Calculated properties

r2SCAN meta-GGA predicts that Pm4Bi2O9 (C2/m) has a theoretical density of 8.13 g/cc. r2SCAN meta-GGA gives Pd2AuAl (P4/mmm) a theoretical density of 11.99 g/cc, an E_hull (compound itself excluded from the hull) of -6 meV/atom, a cohesive energy of 4.44 eV atom⁻¹ and an electronic density of states at the Fermi level N(EF) of 0.30 per eV per atom. r2SCAN+U gives F9 Rb3 W2 (R3m) a magnetization M of 0.00 μB/atom. HSE06 hybrid DFT predicts that H1 Hf1 N1 O1 (I4/m) has a calculated lowest direct bandgap of 4.44 eV. DFT (PBEsol) predicts that CO₂ (carbon dioxide) (Pa3̄) has a calculated lowest direct bandgap of 6.71 eV. r2SCAN meta-GGA gives Dy1 I1 S1 (Pmmn) a V/N of 35.9 Å³ per atom. HSEsol gives Cd1 In1 K1 Sb2 (I4̄m2) a calculated bandgap of 0.00 eV. r2SCAN+U+rVV10 predicts that Br4 Cu1 Mn1 (P1̄) has an E_form of -0.76 eV atom⁻¹.